First-principles data

Ag$_2$SiO$_3$ (P2$_1$2$_1$2$_1$, No. 19), (011) facet, against: water | band alignment (HSE06, as a correction to r2SCAN+rVV10) (remark: about 0.8 eV more on a face of like energy) | HSE06 driving force for photocatalytic H₂ evolution at pH 7: 0.05 eV